When CaRu4Sn6(001) (#121) (film thickness 14.7 Å) is calculated with HSE06, the computed electronic band gap is 0.00 eV.
We ran r2SCAN+SOC on HfTa2MoC3 (#160) and found that its computed electronic band gap is 0.00 eV.
We ran r2SCAN on platinum replacing nickel in WNi3 (#223) (with 16.7% platinum) and found that its a is 4.642 Å, its mean distance between the dopant and its 14 nearest neighbours is 2.707 Å and its relative change in volume per atom is 6.250 %.
When K2VCl3F(010) (#71) (film thickness 7.3 Å) is calculated with PBEsol+DMFT (remark: not the ground state), the largest local d moment surviving at long times in the paramagnet is 2.970 μB and the maximum instantaneous local moment of a d shell is 3.019 μB.
When Pt6Ni5Si (#65) is calculated with PET-OMat-S (machine-learned potential), the heat of formation is -0.22 eV/atom.
When Ca2SF2 (#139) is calculated with PBEsol (remark: doubtful: it relaxed to a cell whose proportions differ from the given one's by over 8%), the mean atomic volume is 16.2 Å^3/atom.
We ran rVV10 on a neutral antimony monovacancy in SbN2Te2 (#2) (calculated in a cell of 35 atoms) and found that its N(E) within ~0.4 eV of EF is 0.294 states/eV per atom.
We ran PBEsol on TiNi9Zn2 (#123) and found that its N(E) within ~0.4 eV of EF is 1.078 states/eV per atom, its spin polarisation in the vicinity of the Fermi level is -28.66 % and its highest spin magnetic moment among all atomic sites is 0.405 μB.